Computed values

crystal; space group; case; method; result
AgPSe; Pnma; -; MACE-MPA-0 (machine-learned potential); formation energy from the elements -0.07 eV/atom
ordered Mg0.125Zn0.875O; #8; -; PET-OMAD-S+D3(BJ) (machine-learned potential); mean atomic volume 11.6 Å³ per atom
Ti2GaC; #160; uniaxial strain ∥ [1-100]: +2%, transverse dimensions constant; GAM; "density of states N(E) averaged over approximately EF ± 0.2 eV 0.322 states/eV per atom; Fermi-surface average of vF 4.497 10⁵ m/s"
CaCoGe; P4/nmm; at 3 GPa; mBEEF; mean atomic volume 18.0 Å³ per atom